First-principles data

Task: estimate the DFT-r2SCAN result for Sc2Fe5GaB2 (P4/mbm, tetragonal).
Answer: magnetic moment per atom 0.8 μ_B/atom

Q: What does DFT-r2SCAN give for Rb2EuP4O12 (I-4, tetragonal)?
A: The magnetic moment per atom is 0.4 μ_B/atom.

Q: What does r2SCAN+rVV10 give for K2OsI2Cl4 (C2/m, monoclinic)?
A: The magnetic moment per atom is 0.0 μ_B/atom.

Task: estimate the r2SCAN+U result for MgNiF5 (C2/c, monoclinic).
Answer: magnetic moment per atom 0.0 μ_B/atom

Task: estimate the DFT-r2SCAN result for ScZr5Au6 (Cm, monoclinic).
Answer: magnetic moment per atom 0.1 μ_B/atom

Q: What does DFT-r2SCAN give for BaPu(PO4)2 (C2/m, monoclinic)?
A: The magnetic moment per atom is 0.3 μ_B/atom.

Task: estimate the r2SCAN+U+rVV10 result for NaNiAl3Cl12 (P21/c).
Answer: magnetic moment per atom 0.1 μ_B/atom

Task: estimate the DFT-r2SCAN result for YCr6P4 (P-6m2, hexagonal).
Answer: magnetic moment per atom 0.0 μ_B/atom

Q: What does r2SCAN+U give for BaCo(CO3)F2 (P6_3, hexagonal)?
A: The magnetic moment per atom is 0.0 μ_B/atom.

Q: What does r2SCAN+rVV10 give for CeY2In3Te6 (C2/m)?
A: The magnetic moment per atom is 0.1 μ_B/atom.

Q: What does DFT-r2SCAN give for V3Mn2Ga2 (R-3m)?
A: The magnetic moment per atom is 0.0 μ_B/atom.

Q: What does r2SCAN+U+rVV10 give for CsNaFeBr4 (P-1)?
A: The magnetic moment per atom is 0.0 μ_B/atom.

Q: What does DFT-r2SCAN give for Pd2SbO6 (P4_2/mnm, tetragonal)?
A: The magnetic moment per atom is 0.0 μ_B/atom.

Q: What does DFT-r2SCAN give for MnPt5Sn (P4/mmm, tetragonal)?
A: The magnetic moment per atom is 0.6 μ_B/atom.

Task: estimate the DFT-r2SCAN result for HgOs2F11 (C2/m, monoclinic).
Answer: magnetic moment per atom 0.0 μ_B/atom

Task: estimate the DFT-r2SCAN result for KGdP2O7 (C2).
Answer: magnetic moment per atom 0.6 μ_B/atom